Computed values

At the MACE-MPA-0 (machine-learned potential) level, CsSbN2 [Fd-3m] (at 4 GPa) shows an atomic volume of 21.8 Å^3/atom.
At the MGGAC level, cubic AuNi4Ti [F-43m, no. 216] (at p = 10 GPa) shows a R at 589 nm of 62.04 %, a n(589 nm) of 2.894, an extinction coefficient at 589 nm of 3.916, a n(193 nm) of 1.105 and an extinction coefficient at 193 nm of 1.812.
At the DFT (PBEsol) level, rhombohedral CuAuBr6 [R-3, no. 148] ((0001) plane strained biaxially by -3%) shows a total energy per atom referenced to zero strain of 2.689 meV atom⁻¹ and a ⟨σ∥⟩ (tension positive) of -0.527 GPa.
At the HSE06 hybrid DFT level, NaBeSb [P4/nmm] shows a calculated Eg (direct) of 1.016 eV and a reciprocal of the direction-averaged inverse hole effective mass of 0.239 m₀.
According to vdW-DF-cx, Rb2LaInO4 [P2/m] has an average electron effective mass of 0.32 m₀.
According to HISS, trigonal AlAu6La2 [P-3m1, no. 164] has a calculated Eg of 0.00 eV.
At the r2SCAN meta-GGA level, monoclinic Zn4Ru2Y3 [C2/m, no. 12] ((001) plane strained biaxially by +2%) shows a maximum first-shell Y–neighbour separation r_max of 3.848 Å and a perpendicular strain ε⊥ along the (001) normal of -2.043 %.
According to r2SCAN meta-GGA, monoclinic Au3Ag2MgLi [C2, no. 5] has a ρ_calc of 10.79 g/cm^3, an average nearest-neighbour interatomic distance of 2.780 Å, a unit-cell parameter a of 5.457 Å, a lattice constant b of 9.688 Å, a unit-cell parameter c of 5.525 Å and an angle between the a and c axes of the conventional cell of 118.1 deg.